{"formula": "Pd2Ni6Ge7Si", "sg": "Pm", "case": "+1% biaxial strain in the (001) plane, other dimensions held", "xc": "SevenNet-0 (machine-learned potential)", "strain-induced change in total energy [meV per atom]": 2.657, "average in-plane normal stress (+ tensile, − compressive) [GPa]": 2.934}
{"formula": "HfPtSe4", "sg": "C2/m", "case": "-2% biaxial strain in the (100) plane", "xc": "rev-vdW-DF2", "strain-induced change in total energy [meV per atom]": 6.549, "average in-plane normal stress (+ tensile, − compressive) [GPa]": -2.225}
{"formula": "barium zirconium lead oxide (Ba₂ZrPbO₆)", "sg": "Fm3̄m", "case": "+1.5% equibiaxial strain in (111)", "xc": "DFT-PBEsol", "strain-induced change in total energy [meV per atom]": 4.969, "average in-plane normal stress (+ tensile, − compressive) [GPa]": 3.708}
{"formula": "Cs4HfSnCl12", "sg": "R-3m", "case": "+3% biaxial strain in the (10-10) plane", "xc": "DFT-PBEsol", "strain-induced change in total energy [meV per atom]": 2.779, "average in-plane normal stress (+ tensile, − compressive) [GPa]": 0.531}
{"formula": "ScAlN2", "sg": "P3m1", "case": "+1.2% uniaxial strain along [11-20]", "xc": "vdW-DF2", "strain-induced change in total energy [meV per atom]": 1.044, "axial stress under uniaxial loading (tensile positive) [GPa]": 2.084}
{"formula": "ordered Hf₀.₂₅Zr₀.₇₅O₂", "sg": "P4̄2m", "case": "+2% equibiaxial strain in (001)", "xc": "DFT-PBEsol", "strain-induced change in total energy [meV per atom]": 14.76, "average in-plane normal stress (+ tensile, − compressive) [GPa]": 10.77}
{"formula": "In₂GaPAs₂", "sg": "Cm", "case": "-1% equibiaxial strain in (001)", "xc": "DFT (LDA)", "strain-induced change in total energy [meV per atom]": 1.814, "average in-plane normal stress (+ tensile, − compressive) [GPa]": -1.172}
{"formula": "MnFe2", "sg": "C2/m", "case": "-2.25% uniaxial strain along [100], other dimensions held", "xc": "MACE-MPA-0 (machine-learned potential)", "remark": "doubtful", "strain-induced change in total energy [meV per atom]": 5.054, "axial stress under uniaxial loading (tensile positive) [GPa]": -7.069}
{"formula": "eta-Hf₃N₂", "case": "-2% equibiaxial strain in (0001)", "xc": "SevenNet-l3i5 (machine-learned potential)", "strain-induced change in total energy [meV per atom]": 12.79, "average in-plane normal stress (+ tensile, − compressive) [GPa]": -7.460}
{"formula": "cobalt nickel arsenide (CoNiAs₂)", "sg": "P3̄m1", "case": "-0.8% [112̄0] uniaxial strain", "xc": "PET-MAD-S 1.6 (machine-learned potential)", "strain-induced change in total energy [meV per atom]": 0.496, "axial stress under uniaxial loading (tensile positive) [GPa]": -1.351}
{"formula": "LaCuOS", "sg": "P4/nmm", "case": "+3% strain along [110], no Poisson relaxation", "xc": "PET-MAD-S 1.6 (machine-learned potential)", "strain-induced change in total energy [meV per atom]": 6.963, "axial stress under uniaxial loading (tensile positive) [GPa]": 4.259}
{"formula": "Sr3HfTi2O9", "sg": "P4/mmm", "case": "-0.5% biaxial strain in the (100) plane", "xc": "DFT-r2SCAN", "strain-induced change in total energy [meV per atom]": 0.912, "average in-plane normal stress (+ tensile, − compressive) [GPa]": -2.078}